| Crystal | Space group | System | Method | Result |
|---|---|---|---|---|
| PbCdTe2 | P63mc | sheet, 3 layers | DFT (LDA) | computed band gap 0.00 eV |
| (0 0 1) BaHgPb surface | #12 | thickness t = 6.1 Å | DFT-PBEsol | work function 2.70 eV |